Calculated properties

ZrAl₂SrO₆ (I4̄2m, No. 121) / r²SCAN (remark: without LO-TO splitting) / highest Γ-point phonon frequency: 769 cm-1
Ru₃NbTa₂ (P4/mmm, No. 123) / MACE-MPA-0 (machine-learned potential) / formation energy: -0.29 eV atom⁻¹
SnCdMgGeO₆ (R3, No. 146) / r²SCAN / direction-averaged hole mass mh (harmonic mean): 1.956 m_e
ZnCd₂S₂Se (P3m1, No. 156), uniaxially strained by +3.6% along [112̄0], zero transverse strain / GGA-PBE (remark: without LO-TO splitting) / highest Γ-point phonon frequency: 292 cm-1
InGa3Se2S2 (P3m1) / LDA+SOC / electron band mass: 0.11 m_e
YAl4BN6 (P3m1) / revPBE (remark: doubtful) / direction-averaged hole mass mh (harmonic mean): 0.988 m_e
GeSb₂Te₄, nanosheet / DFT-LDA (remark: doubtful) / E_vac − E_CBM: 4.85 eV
Bi₂CdTe₄, nanosheet / WC / calculated direct gap Eg,dir: 0.997 eV
h-BN (P6₃/mmc, No. 194), under biaxial strain of -1.5% in the (0001) plane / GFN1-xTB (tight binding) / electron band mass: 0.71 m_e
orthorhombic Ca₂Si / SevenNet-0+D3(BJ) (machine-learned potential) / V/N: 26.3 Å³/atom
NiRu₁₁ (Pmm2, No. 25) / SevenNet-l3i5 (machine-learned potential) / bulk elastic modulus: 296 GPa
cubic PbCsBr₃ (Pm3̄m, No. 221) / GW (G0W0@PBE) / calculated direct gap Eg,dir: 2.727 eV